Computed values

PtCd in P4/nmm was studied in PBEsol, where its resistivity times mean free path, ρλ (along c) equals 14.78 10⁻¹⁶ Ω m².

Nb2Si in P63/mmc was studied in PBEsol, where its resistivity times mean free path, ρλ (along c) equals 11.71 10⁻¹⁶ Ω m².